When an N atom (bonded to 3 Si at 1.76 to 1.86 Å; 5.2 Å from the defect's centre; 0.1 Å into the amorphous Si3N4 from the interface) at interstitial H (charge +1; 0.4 Å into the Si from the interface) in a stack of Si3N4 on Si(001) is calculated with HSE06 (remark: one small model of the interface), the q_N (IAO, ground state) is -1.05 e. When an N atom (bonded to 4 Ga at 1.93 to 1.97 Å; 3.9 Å from the defect's centre; 1.4 Å into the GaN from the interface at the Ga face (0001) of GaN) at an O vacancy with added 2 F (charge 0; 0.9 Å into the amorphous SiO2 from the interface at the Ga face (0001) of GaN) in a stack of SiO2 on polar-face GaN is calculated with HSE06 (remark: one small model of the interface), the q_N (IAO, ground state) is -0.86 e. We ran HSE06 on an N atom (bonded to 3 Si at 1.69 to 1.83 Å; 3.5 Å from the defect's centre; 0.3 Å into the Si from the interface) at an N vacancy (charge +1; 3.2 Å into the amorphous Si2N2O from the interface) in a stack of Si2N2O on (001)-oriented Si (remark: one small model of the interface) and found that its q_N (IAO, ground state) is -1.04 e. When an added N atom (bonded to 2 O at 1.19 to 1.26 Å and 1 Al at 1.98 Å; 5.0 Å into the amorphous Al2O3 from the interface) at an O vacancy with added N (charge +5; 5.0 Å into the amorphous Al2O3 from the interface) in a stack of amorphous Al2O3 on amorphous InGa3Zn2O8 is calculated with HSE06 (remark: one small model of the interface; includes a wider rearrangement of the stack; atoms move off their sites), the q_N (IAO, ground state) is 0.36 e. When an N atom (bonded to 3 Ga at 1.91 to 1.92 Å; 0.0 Å from the defect's centre; 1.0 Å into the Al0.25Ga0.75N from the interface at the N face (000-1) of Al0.25Ga0.75N) at an N dangling bond (backed by three Ga) (charge 0; spin moment 1 μB; 1.0 Å into the Al0.25Ga0.75N from the interface at the N face (000-1) of Al0.25Ga0.75N) in a stack of Si3N4 on polar-face Al0.25Ga0.75N is calculated with HSE06 (remark: one small model of the interface), the q_N (IAO, ground state) is -0.60 e.